First-principles data

Rb2SeCl6 in Fm-3m, temp. 300 K | r2SCAN+rVV10 | frequency below which heat is carried (50%) 42 cm-1 | frequency below which heat is carried (90%) 274 cm-1
SnTaO3 in C2, temp. 600 K | r²SCAN | frequency below which heat is carried (50%) 46 cm-1 | frequency below which heat is carried (90%) 214 cm-1
Cu2InAlSe4 in I-42m, temp. 300 K | r²SCAN | frequency below which heat is carried (50%) 25 cm-1 | frequency below which heat is carried (90%) 59 cm-1
half-Heusler titanium nickel tin in F-43m, temp. 600 K | r²SCAN | frequency below which heat is carried (50%) 77 cm-1 | frequency below which heat is carried (90%) 129 cm-1
Y6IrO12 in R-3, temp. 600 K | r²SCAN | frequency below which heat is carried (50%) 66 cm-1 | frequency below which heat is carried (90%) 170 cm-1
Cs3Nb2Br9 in P63/mmc, at 300 K | r2SCAN+rVV10 | frequency below which heat is carried (50%) 21 cm-1 | frequency below which heat is carried (90%) 199 cm-1
K2CuAs in Cmcm, temp. 300 K | r2SCAN+rVV10 | frequency below which heat is carried (50%) 39 cm-1 | frequency below which heat is carried (90%) 110 cm-1
LaCu2O4 in C2/c, temp. 600 K | r²SCAN | frequency below which heat is carried (50%) 62 cm-1 | frequency below which heat is carried (90%) 158 cm-1